Simulation summary

With LAK on r²SCAN geometries, we obtain for InAs (F-43m) with Hf replacing 3.12% of the In atoms (5.6×10²⁰ cm⁻³) (periodic impurity array (q = 0), undoped r2SCAN+rVV10 latt. params., w/o SOC) (remark: not checked against measurements; dopant states pin the Fermi level, so the carrier count is an estimate) a first moment of the lowest majority-spin Hf d conduction-band level above the VBM of 1.69 eV, a lower edge of the lowest majority-spin Hf d band in the conduction band relative to the VBM of 1.61 eV, a maximum energy of the lowest majority-spin Hf d-like conduction-band resonance above E$_{VBM}$ of 1.80 eV, an occupancy of the lowest majority-spin Hf d level in the conduction band of 30 % and a PDOS weight on Hf of the lowest majority-spin Hf-d conduction-band level of 58 %.